Simulation summary

We ran GAM on Mg₄La₄Li₃CdIn₄ in P4̄3m, #215 and found that its E_f is -0.21 eV/atom.
When Ir₂PtNiSi₄ in Amm2, #38 is calculated with r2SCAN meta-GGA, the E_f is -0.54 eV/atom.
We ran HSE06 hybrid DFT on Si₅CSn₄ in R3m, #160 (remark: doubtful: it includes the strain energy of another functional's geometry) and found that its E_f is 0.41 eV/atom.
We ran rev-vdW-DF2 on Bi4Sb2Se9 in Cm and found that its E_f is -0.35 eV/atom.
When RbVOBr₄ in C2, #5 is calculated with r2SCAN+D3(BJ), the E_f is -1.67 eV/atom.
When Pb3ZnSnS5 in R3m is calculated with HSE06 hybrid DFT, the E_f is -0.48 eV/atom.
We ran r2SCAN meta-GGA on cabriite (Pd₂CuSn) and found that its E_f is -0.32 eV/atom.
We ran DFT (PBEsol) on PdNiGe in P4/nmm, #129 and found that its E_f is -0.51 eV/atom.
We ran WC on Ba₂SrTi₃O₉ in Cm, #8 (remark: doubtful: it includes the strain energy of another functional's geometry) and found that its E_f is -3.23 eV/atom.
When monoclinic Cu₂SiS₃ is calculated with r2SCAN meta-GGA, the E_f is -0.56 eV/atom.
When BaAu₂GeS₂Se₂ in P2₁2₁2, #18 is calculated with mBEEF (remark: doubtful: it includes the strain energy of another functional's geometry), the E_f is -0.83 eV/atom.
When V2Rh3 in I4/mmm is calculated with MS0 (remark: doubtful: it includes the strain energy of another functional's geometry), the E_f is -0.39 eV/atom.
When Sn5Si2C7 in R3m is calculated with rev-vdW-DF2, the E_f is 0.72 eV/atom.
We ran HSE06 hybrid DFT on Nb4Fe2NiPtSn4 in I-4 and found that its E_f is -0.18 eV/atom.
We ran r2SCAN meta-GGA on Nb₃TiC₂Sn₂ in P3m1, #156 and found that its E_f is -0.59 eV/atom.
When Ag₂HgSiS₂Te₂ in Aem2, #39 is calculated with PET-OMat-S (machine-learned potential), the E_f is -0.21 eV/atom.
We ran r2SCAN meta-GGA on Cs₂YbBrCl₃ in Cmmm, #65 and found that its E_f is -2.54 eV/atom.
We ran r2SCAN meta-GGA on LiSnCl3 in Pm and found that its E_f is -1.48 eV/atom.
When MnBiO₃ in Pm3̄m, #221 is calculated with DFT (PBEsol), the E_f is -1.37 eV/atom.
When Sc₂SiO₅ in Pnma, #62 is calculated with LAK (remark: doubtful: it includes the strain energy of another functional's geometry), the E_f is -3.58 eV/atom.
When Mn₂IrN in P6̄m2, #187 is calculated with r2SCAN meta-GGA (remark: doubtful: a missing or small moment may come from starting with too little spin, or none), the E_f is -0.10 eV/atom.
When MoCoGaC in P3̄m1, #164 is calculated with HSE06 hybrid DFT, the E_f is 0.05 eV/atom.
We ran SevenNet-l3i5+D3(BJ) (machine-learned potential) on HfSnSi₂O₈ in I4̄m2, #119 and found that its E_f is -2.71 eV/atom.
When Ge₅S₄Se₆ in P3m1, #156 is calculated with r2SCAN+D3(BJ), the E_f is -0.22 eV/atom.
When Al4PSb3 in R3m is calculated with TPSS (remark: doubtful: it includes the strain energy of another functional's geometry), the E_f is -0.19 eV/atom.
We ran HSE06 hybrid DFT on LiFeS2 in I-42d and found that its E_f is -0.96 eV/atom.
When Mn2CoPt2Pd3 in Amm2 is calculated with PET-OMat-S (machine-learned potential), the E_f is -0.22 eV/atom.
When Mg₄Pd₂GaAl in P6̄, #174 is calculated with TPSS (remark: doubtful: it includes the strain energy of another functional's geometry), the E_f is -0.46 eV/atom.
We ran PET-OMat-S (machine-learned potential) on AgFe4MnSe8 in F-43m (remark: not the ground state) and found that its E_f is -0.20 eV/atom.
We ran DFT (PBEsol) on ScTiCoIn in P4mm, #99 and found that its E_f is -0.35 eV/atom.
We ran HSE06 hybrid DFT on Hf₄SnC₃ in P6₃/mmc, #194 (remark: doubtful: it includes the strain energy of another functional's geometry) and found that its E_f is -1.02 eV/atom.
We ran PET-OMat-S (machine-learned potential) on LaCoSn₆ in P4/mmm, #123 and found that its E_f is -0.15 eV/atom.